GGA-PBEsol predicts that the (010) surface of ZrTi2FeNi2 intermetallic in P2_1/m (4.1 Å film) (remark: doubtful) has a mean distance to the nearest neighbour of 2.345 Å, a distance between the film's outermost nuclei of 2.337 Å and a shortest distance between two atoms of 2.244 Å. PBE+D3(BJ) gives magnesium zinc bromide (MgZnBr4) in C2/m a lowest optical phonon at the zone centre (negative if imaginary) of 70.33 cm⁻¹. PW91 predicts that the (100) surface of lanthanum nickel sulfide (La2NiS4) in I4/mmm (7.0 Å film) has a computed band gap of 0.0 eV. GGA-PBEsol gives the (110) surface of AgCuIn4 in Cmme (7.0 Å film) a surface energy of 0.7 J/m². GGA-PBEsol gives the (100) surface of platinum palladium silicide (PtPdSi2) in Pmn2_1 (3.5 Å film) a density of states within about 0.2 eV of the Fermi level of 0.640 states/eV per atom. rev-vdW-DF2 predicts that the (100) surface of Cd2ZnS2Se in I-4m2 (8.1 Å film) has an ionization energy of 5.8 eV. PET-MAD-S 1.6 (machine-learned potential) gives Tl3AsSeS2 in Cm a volume of 29 Å³ per atom. Measurements on Fe (Im-3m) find a shear modulus of 82 GPa (α bcc), a Young's modulus of 210 GPa (99% Fe), a C11 of 241 GPa (α, 298 K), a C12 of 141 GPa (α, single crystal), a C44 of 116 GPa (α, 298 K) and a Poisson's ratio of 0.29 (α, 298 K). EAM (force field) gives bcc iron a shear modulus (Hill average) of 81.78 GPa, a Young's modulus (Hill average) of 212.6 GPa, an elastic constant C11 of 242.0 GPa, an elastic constant C12 of 144.9 GPa, an elastic constant C44 of 116.0 GPa and a Poisson's ratio (Hill average) of 0.300.